With RPBE on r2SCAN geometries, we obtain for Rh diffusion via vacancies in AlTa2C in P6_3/mmc, hexagonal (replacing aluminum, with an aluminum-site vacancy as its partner) (remark: the same calculation in r2SCAN missed its lab check) an activation energy of diffusion at a fixed vacancy concentration of 0.85 eV.

With r2SCAN+rVV10, we obtain for the reaction O-H* + Ti(NMe2)4 → O-Ti(NMe2)3* + HNMe2 (first ligand exchange) on hydroxylated MgO(111), with 13.1 bridging OH per nm² (periodic cell with a 0.91 nm² cross section) (remark: not checked against measurements) an adsorption energy E_ads of the reactant (negative = exothermic) of -0.85 eV, a ΔE from infinitely separated reactants to infinitely separated products of -1.12 eV, an overall reaction energy at the most favourable site found (isolated reactants → isolated products) of -1.22 eV, an energy change on going from infinitely separated reactants to surface-bound products, before any desorb of -1.22 eV and a ΔE_des (gaseous product) of 0.10 eV.

With r²SCAN, we obtain for Cr at the symmetric [1-100] tilt grain boundary with (11-22) boundary plane in hcp Ru (site of lowest segregation energy, one solute atom per 0.95 nm²) a shortest Cr–Ru interatomic distance involving the solute of 2.62 Å, a Bader charge on the Cr solute atom of 0.86 e, a Hirshfeld-projected local moment on the Cr impurity atom of 2.33 μB and a Voronoi atomic volume of segregated Cr of 14.2 Å^3.

Calculations on ZnCu in Pm-3m, cubic (shear plane (110), shear direction [1-11], remaining stresses zero) with r²SCAN yield a minimum Cu–Cu distance at maximum stress among atoms that are neighbors in the unstrained crystal of 2.85 Å, a max. Cu-Cu interatomic distance at max. stress (zero-strain neighbor list) of 3.03 Å, a minimum Zn–Zn distance at maximum stress among atoms that are neighbors in the unstrained crystal of 2.85 Å, a max. Zn-Zn interatomic distance at max. stress (zero-strain neighbor list) of 3.03 Å, a d_min(Cu–Zn) at peak stress (neighbor pairs of the unstrained lattice) of 2.53 Å and a max. Cu-Zn interatomic distance at max. stress (zero-strain neighbor list) of 2.53 Å.

Calculations on an O atom (in CH2O; bonded to C, and to Si of the surface) of reacted HCHO (inserted into a surface Si-Si bond) on Si(100)-(2×1), with one Cl on each dimer atom (coverage 0.85 per nm²) with PBEsol ΔSCF on r2SCAN+rVV10 geometries (remark: other products may be lower) yield a BE(O 1s) relative to E_vac of the surface prior to adsorption (single-line experimental calibration) of 537.39 eV.

Calculations on Re diffusion along the Σ5 (310)[001] symmetric tilt grain boundary in bcc Mo with RPBE (remark: the same calculation in r2SCAN missed its lab check) yield an energy of the segregated solute minus that at its most stable site in bulk Mo of -0.17 eV.

With HSE06 on r2SCAN geometries, we obtain for an O atom (bonded to 2 In and 1 Ga; to 1 In and 2 Ga without the defect; 2.51 Å from the defect) at an O vacancy with one H 3.0 Å away (charge +1; as H on metal; the missing O was bonded to 2 In and 2 Ga; the metals nearest to the vacant site are In at 2.2 Å, Ga at 2.4 Å, Ga at 2.4 Å, In at 2.8 Å and Ga at 3.4 Å) in non-crystalline In-Ga oxide of metal composition In:Ga = 1:1 (remark: such values missed their lab check; a learned potential made the glass) a ¹⁷O quadrupole coupling constant (C_Q) of 4.57 MHz.

With HSE06-D3(BJ)//r2SCAN+rVV10, we obtain for the etch step (*O)SiF3 + CF3(g) → *O• + SiF3(CF3)(g) (CF3• breaking the last Si-O back bond, from the Si side; once the site has reacted with 2 HF) on F-covered amorphous SiO2 (4.1 F atoms/nm²) (initial bond lengths at one Si site: Si–F 1.56, 1.57, 1.57 Å, Si–O 1.60 Å, cell area 1.45 nm²) (remark: this method missed its lab check on barriers; a lower path may exist; one patch of a glass that a learned potential made; one site of one small amorphous model; other bonds change too; semilocal DFT tends to lower or remove radicals' barriers; the surface is metastable, as it has a lower form) an ETS − E_products(ads) of 0.73 eV and an effective activation energy Ea,eff (largest uphill climb from any state to a later one, desorption included) of 3.38 eV.

Calculations on Zn_Al near the a-Al2O3/a-InGaZnO4 interface (2.0 Å from interface 2 in a-Al2O3, coordinated by 4 O) with HISS (remark: one site in one model; involves a charge at which the stack's own anions bond to each other; not converged with the cell's size; the same calculation in HSE06 missed its lab check) yield an effective correlation energy U_eff at charge state 0 of -0.17 eV.

Calculations on the etch step (*N)(*O)2Si(NH2) + HF(g) + HF(g) → (*O)2SiF(NH2) + *NH + HF(g) (HF breaking the Si-N back bond, with a second HF as the proton's relay) on amorphous Si2N2O surface bearing 1.7 NH2 groups, 3.4 OH groups and 3.4 NH groups per square nanometer (Si site with initial bond lengths Si-O 1.63, 1.64 Å and Si-N 1.71, 1.72 Å, breaking the 1.72 Å bond, 1.18 nm² cell) with r2SCAN+rVV10 (remark: its edge-sharing tetrahedra may be unusually reactive; one patch of a glass that a learned potential made; one site of one small amorphous model; the surface is metastable, as it has a lower form) yield a ΔZPE of reaction (isolated reactants to isolated products) of 0.15 eV.

Calculations on one impact of a neutral 25 eV Ar atom on hydroxylated m-HfO2(-111) slab, 2.3 OH nm⁻² terminal and 2.3 OH nm⁻² bridging (incident along the normal, aimed at a point 0.1 Å from the highest Hf atom, on a line that passes 1.78 Å from O 0.7 Å below the top and 0.10 Å from Hf 1.7 Å below the top, slab at 0 K, depths below the host's highest atom, negative above it) with r2SCAN molecular dynamics (remark: one trajectory, not a mean) yield a projectile depth position (t = 1.2 fs) of -2.68 Å, a projectile depth position (t = 7.1 fs) of -2.03 Å, a projectile depth position (t = 13 fs) of -1.38 Å, a projectile depth position (t = 18.9 fs) of -0.73 Å, a projectile depth position (t = 26.2 fs) of -0.02 Å and a projectile depth position (t = 30.2 fs) of 0.20 Å.

With r2SCAN+rVV10//rev-vdW-DF2, we obtain for SiH3Cl* → SiH3* + Cl* on NiSi(111) (Ni/Si-terminated) with 0.6 nm⁻² of preadsorbed 1,4-diisopropyl-1,4-diazabutadiene (1.54 nm² cell, iPr-dad: 1,4-diisopropyl-1,4-diazabutadiene) (remark: the same calculation in rev-vdW-DF2 missed its lab check on clean surfaces' barriers; the saddle is mainly another motion than the bond's breaking; further bonds break past the saddle) a reverse barrier referenced to the products adsorbed separately of 1.72 eV and an ETS − E(gas-phase reactant) of -0.27 eV.

With r²SCAN, we obtain for an O atom (bonded to 1 Ga and 2 Zn; 3.47 Å from the defect) at interstitial H (charge -1; as a hydroxyl; nearest metals Zn at 2.4 Å, Ga at 2.4 Å, In at 2.7 Å, Zn at 2.8 Å and Zn at 2.8 Å) in amorphous phase of In-Ga-Zn-O with 1:3:2 cation stoichiometry (remark: not checked against measurements; a learned potential made the glass; metals trap two of the electrons, and in HSE06 such forms are almost never as stable as charge +1; without the cell's charged background, about 0.2 eV higher per unit of positive charge; with the core hole its sign may differ) an O 1s binding energy shift without final-state effects, relative to the O average in the defect-free film of 0.39 eV and a ΔEB(O 1s, initial state) with respect to the same site in the defect-free cell of 0.10 eV.

Calculations on a vacancy–O defect pair (Va_B–O_N) in h-boron nitride (at the measured lattice, charge -1, spin 1/2, about C2v symmetry, nucleus: N with 2 B at 1.39 to 1.40 Å, with the most spin, mean of 2 alike) with r2SCAN on HSE06 geometries (remark: in a test radical the isotropic part was over 25% off the all-electron value) yield a ¹⁴N Fermi contact hyperfine constant of 104 MHz and a nitrogen-14 anisotropic hyperfine parameter (A∥ − a)/2 of 22.0 MHz.

Calculations on gaseous NbO2Br (name: bromodioxoniobium) with binary-encounter-Bethe (BEB) theory on Hartree-Fock orbitals with an ωB97M-V threshold (remark: not checked against measurements) yield a total ionisation cross section σ_ion for 12 eV electrons of 0.0903 Å².

With r2SCAN with HSE06 band edges, we obtain for Mn substituting for Al (Mn_Al) in rhombohedral perovskite lanthanum aluminate (μi = μi(pure element) for every species) (remark: not checked against measurements) a formation energy (EF = Eg/2) of 2.98 eV and a most stable charge state with the Fermi level at midgap of 1 e.

Calculations on an H atom (neighbours Zn at 1.63 Å (which has 3 O), In at 1.89 Å (5 O); nearest O at 2.70 and 2.74 Å) at an O vacancy holding one H (charge -1; as H on metal; the missing O was bonded to 3 In and 1 Zn; nearest metals Zn at 2.1 Å, In at 2.3 Å, In at 2.5 Å, In at 2.5 Å and In at 2.8 Å) in low-density a-InGaZnO4 (ρ = 5.53 g/cm³) with r²SCAN (remark: such values missed their lab check, which had only other elements; a learned potential made the glass; it may ionize in a larger cell; metals trap two of the electrons, and in HSE06 such forms are almost never as stable as charge +1) yield a ²H quadrupole coupling constant C_Q of 0.075 MHz and an EFG asymmetry parameter η of 0.20.

With RPBE//r2SCAN+rVV10, we obtain for the removal of one surface atom as IrO3(g) on initially clean Ir(100) after adsorption of 27.2 O atoms per nm² (lateral cell area of 1.18 nm²) (remark: not checked against measurements; a rebuilt layer, which a real surface needn't reach; an upper bound) an E_removal (easiest site found, any ligands from the surface) of 2.50 eV.

Calculations on the reaction Rh(EtCp)(chd)* + O* → Rh(chd)* + cyclo[C(CH2CH3)(O)CHCHCHCH]* on Rh(211) precovered with 7.9 O per nm² (1.78 nm² cell, chd: 1,3-cyclohexadiene) with optB88-vdW//rev-vdW-DF2 (remark: the same calculation in rev-vdW-DF2 missed its lab check on clean surfaces' barriers; the layer rearranges into a higher form than its reference, and a lower one may exist; an adsorbate's ring lies on the surface, and has nearly left its metal; the surface itself rearranges; DFT didn't follow the whole path) yield a transition-state energy relative to the separately adsorbed reactants of 1.48 eV.

With LAK on r2SCAN geometries, we obtain for an O atom (bonded to 3 In and 1 Ga; 3.64 Å from the defect) at interstitial H (charge -1; as a hydroxyl; nearest metals In at 2.8 Å, In at 2.9 Å, Ga at 2.9 Å, In at 3.0 Å and In at 3.1 Å) in non-crystalline In-Ga oxide of metal composition In:Ga = 2:1 (remark: such values missed their lab check; a learned potential made the glass; metals trap two of the electrons, and in HSE06 such forms are almost never as stable as charge +1; includes a lasting rearrangement of the glass) a ¹⁷O quadrupole coupling constant (C_Q) of -0.92 MHz.

With HSE, we obtain for Hf substituting for Nb (Hf_Nb) in trigonal lithium niobate a shortest Hf–O bond length, q = +1 of 1.97 Å and a Hf dopant offset from the lattice site at q = +1 of 0.16 Å.

Calculations on gaseous SnMe2 (name: dimethyltin) with G0W0@ωB97X-D3(BJ)//ωB97X-D3(BJ) (remark: not checked against measurements) yield a binding energy of the occupied level numbered 2 from the HOMO, degenerate sets counted once of 9.8 eV, a binding energy of the occupied level numbered 3 from the HOMO, degenerate sets counted once of 13.6 eV, a binding energy of the occupied level numbered 4 from the HOMO, degenerate sets counted once of 14.0 eV, a binding energy of the occupied level numbered 5 from the HOMO, degenerate sets counted once of 14.4 eV, a binding energy of the occupied level numbered 6 from the HOMO, degenerate sets counted once of 21.6 eV and a binding energy of the occupied level numbered 7 from the HOMO, degenerate sets counted once of 22.1 eV.

Calculations on P42/nmc tetragonal Hf0.5Zr0.5O2:C (3.12% of anion sites) with charge-compensating V_O (3.12% of O sites) (zero pressure, one Hf16Zr16C2O60 SQS) with r²SCAN (remark: the same calculation in r2SCAN+rVV10 missed its lab check) yield a relative energy with respect to the ferroelectric Pca2_1 phase of 8.8 meV per formula unit.

With r2SCAN+rVV10, we obtain for the etch step (*Ge)(*GeH)Ge(OH)2 + H2O(g) + NH3(g) → (*Ge)Ge(OH)3 + *GeH2 + NH3(g) (H2O breaking the Ge-Ge chain bond, with NH3 as the proton's relay; once the site has reacted with 1 H2O) on Ge(110):H (1 H per top Ge) (periodic slab with a lateral area of 1.36 nm²) (remark: its k-points omit Γ, so the gap may be too wide) an E_HOMO (slab, before reaction, vs. vacuum) of -5.01 eV, an E_LUMO − E_vac of the slab before reaction of -2.98 eV and an E_HOMO of the reacted slab (E_vac = 0, any gas product removed) of -4.91 eV.